First-principles data

| compound | symmetry | functional | computed VBM–CBM gap [eV] |
|---|---|---|---|
| monoclinic Al2Ti8CN3O2 | Cm | DFT-r2SCAN | 0.00 |